{"formula": "MoW2S6", "case": "sheet", "xc": "PBEsol", "average nearest-neighbor distance [Å]": 2.396, "out-of-plane distance between the outermost atoms [Å]": 3.128, "a-axis lattice constant [Å]": 5.447, "average of the 3 shortest interatomic distances from the S site [Å]": 2.397}
{"formula": "GaAlO₃", "sg": "R3c, #161", "case": "uniaxially strained by +2.4% along [0001], zero transverse strain", "xc": "PBEsol", "average nearest-neighbor distance [Å]": 1.898, "d_min(Al–first shell) [Å]": 1.891, "longest center-to-vertex distance in the Al coordination polyhedron [Å]": 1.988}
{"formula": "Pb₃S₂Se", "sg": "C2/m, #12", "case": "+1.5% shear, axes [001] and [010]", "xc": "PBE", "average nearest-neighbor distance [Å]": 3.011, "d_min(Se–first shell) [Å]": 3.068, "longest center-to-vertex distance in the Se coordination polyhedron [Å]": 3.112}
{"formula": "Be₃ZnO₃Se", "sg": "Pm, #6", "case": "at the lattice parameters of Be₃ZnO₃S", "xc": "PBEsol", "average nearest-neighbor distance [Å]": 1.712, "average of the 4 shortest interatomic distances from the Se site [Å]": 2.195}
{"formula": "Pd₆GeSi₂", "sg": "P6̄2m, #189", "case": "+3% (0001) biaxial strain, out-of-plane dimension fixed", "xc": "r²SCAN", "average nearest-neighbor distance [Å]": 2.522, "d_min(Si–first shell) [Å]": 2.446, "longest center-to-vertex distance in the Si coordination polyhedron [Å]": 2.727}
{"formula": "Ge₂SbAsTe₅", "sg": "P3m1, #156", "case": "+1.5% (0001) biaxial strain, out-of-plane dimension fixed", "xc": "rev-vdW-DF2", "average nearest-neighbor distance [Å]": 2.981, "d_min(As–first shell) [Å]": 2.889, "longest center-to-vertex distance in the As coordination polyhedron [Å]": 3.074}
{"formula": "osmium(VIII) oxide (OsO₄)", "sg": "C2/c, #15", "xc": "r2SCAN+D3(BJ)", "remark": "doubtful", "average nearest-neighbor distance [Å]": 1.710, "average of the 4 shortest interatomic distances from the Os site [Å]": 1.710}
{"formula": "HfZr2GeO8", "sg": "Cm", "case": "on the lattice of HfTi2GeO8", "xc": "PBE", "average nearest-neighbor distance [Å]": 1.933, "average of the 6 shortest interatomic distances from the Zr site [Å]": 2.040}